{"compound": "L10 CdPd", "method": "r2SCAN+rVV10", "density [g/cm³]": 10.90, "energy above competing phases [meV/atom]": -59, "cohesive energy [eV/atom]": 3.34, "states at Fermi level [per eV per atom]": 0.23}